AlN$_3$Sc$_2$ (C2/m), C2/m-ordered, unlike-pair fraction 44% by DFT (PBE) -> energy relative to the C2/m ordering with 50% unlike pairs -25.21 meV/atom